First-principles data

Task: estimate the DFT (r2SCAN) result for the Ba2Hf3O8 (31-1) surface (C2/m, no. 12) (top layer O, then O and Hf).
Answer: empty surface states below conduction bottom 0.11 eV and tensile surface stress averaged over directions 0.3 N/m

Q: What does hybrid DFT (HSE06) give for the Ti_Si–C_Si complex in beta-trisilicon tetranitride (P63/m, no. 176) (remark: shallow levels aren't counted)?
A: The highest stable charge is 1 e.

Task: estimate the DFT (r2SCAN) result for the CdGeSr (100) surface (Pnma, no. 62) (top layer Sr, then Cd).
Answer: work function 1.80 eV

Q: What does r2SCAN+rVV10 with HSE06 band edges give for Pt_i in zincblende indium(III) phosphide (under the most favorable growth conditions for the defect) (remark: further charges may be stable)?
A: The formation energy with Fermi level at valence band top (charge +2) is 2.22 eV, the formation energy with Fermi level at valence band top (charge +1) is 2.33 eV and the formation energy with Fermi level at valence band top (charge 0) is 2.79 eV.

Q: What does r2SCAN+rVV10 with HSE06 band edges give for N_Se in ordered Hg0.25Zn0.75Se (Pmn21, no. 31) (Wyckoff position 4b at (0.24, 0.66, 0.36), most favourable chemical potential limit for the defect)?
A: The formation energy with Fermi level in mid gap is 3.02 eV.

Task: estimate the r2SCAN with HSE06 band edges result for N_C in B12C2Mg (Imma, no. 74) (under the most favorable growth conditions for the defect).
Answer: formation energy with Fermi level at valence band top (charge +1) 0.53 eV, formation energy with Fermi level at valence band top (charge 0) 2.20 eV and formation energy with Fermi level at valence band top (charge -1) 4.83 eV

Task: estimate the DFT (r2SCAN) result for the (011) surface of CuAlTeS (I212121) (ending in S over Al, from the bulk band edges).
Answer: ionization energy 5.59 eV

Q: What does hybrid DFT (HSE06) give for the Ti_Al–C_Al complex in α-aluminium oxide (R-3c, no. 167) (remark: C_Al–Ti_Al(-1) has rearranged away from the named sites)?
A: The binding energy (positive if they attract) (C_Al(-1) + Ti_Al(0) → C_Al–Ti_Al(-1)) is 1.25 eV.

Task: estimate the r2SCAN with HSE06 band edges result for Sb on Si's site in MgSi2B12 (Pnma) (site 4c at 0.42 0.25 0.1, in the growth that favours it most) (remark: further charges may be stable).
Answer: formation energy with Fermi level at valence band top (charge +1) -0.39 eV and formation energy with Fermi level at valence band top (charge 0) 2.16 eV

Q: What does DFT (r2SCAN) give for a dilute Bi dopant in Ti5Si3 (pentatitanium trisilicide) (P63/mcm, no. 193) (remark: it replaces Si)?
A: The heat of solution at saturation is 0.88 eV and the change of volume is 12.1 Å³ per solute atom.

Task: estimate the r2SCAN+U result for Ni3O16P4Sn (Pm, no. 6).
Answer: volume 11.1 Å³/atom

Q: What does r2SCAN+U give for Gd2Ni2O5 (P4/mmm, no. 123)?
A: The computed band gap is 1.10 eV.